| Crystal | Space group | Case | Theory | Remark | Result |
|---|---|---|---|---|---|
| BaMnRhP2 | I-4m2, No. 119 | - | r²SCAN | without LO-TO splitting | top optical phonon 397 cm⁻¹ |
| TaW3Mo4 | Immm, No. 71 | (010) surface plane, t_film = 6.7 Å | PBEsol | - | calculated band gap 0.0 eV |
| IrPdCuGa | F-43m, No. 216 | Va_Pd^×, 32-atom supercell, referenced to the pure elements | PET-OMat-S (machine-learned potential) | - | defect formation energy 1.2 eV |
| Hf3Ni2Si2Ge2 | Cm, No. 8 | - | PBEsol | - | energy of formation -0.7 eV per atom |
| CoPd3PtNi4 | Fmm2, No. 42 | - | HSE06 | - | calculated band gap 0.0 eV |
| CoMnS3 | P21/m, No. 11 | (010) surface plane, t_film = 8.2 Å | LDA | doubtful: it includes the strain energy of another functional's geometry | surface energy 1.0 J/m² |
| SrPd2Al | P63/mmc | neutral Al vacancy, 32-atom cell, from the pure elements | r²SCAN | doubtful | defect formation energy 2.5 eV |
| Hf2Ta3Mo3C8 | P1 | neutral Ta-on-Hf antisite (site 1 of 2), 32-atom cell | HSEsol | doubtful: the cells may differ in a second way, such as a distortion that only some of them made, so their differences needn't come from the stated change | density of states within about 0.4 eV of the Fermi level 0.205 states/eV per atom |